Calculated properties

* InGaZnO4 in a low-density amorphous state at 4.75 g/cm³, O atom (bonded to 2 In, 1 Ga and 1 Zn; 3.88 Å from the defect) at interstitial H (charge +1; as a hydroxyl; nearest metals In at 2.7 Å, In at 2.8 Å, Zn at 2.9 Å, In at 3.2 Å and In at 3.6 Å): HSE06 on r²SCAN geometries (remark: such values missed their lab check; a learned potential made the glass; includes a lasting rearrangement of the glass) quadrupole coupling C_Q of ¹⁷O -3.25 MHz